compound  space group  method  result
AlNaTe₄Zn₂  I4̄2m, no. 121  rev-vdW-DF2  volume 32.0 Å³ per atom
AgCl₆Ti  P1̄, no. 2  DFT-PBEsol  formation energy -1.10 eV per atom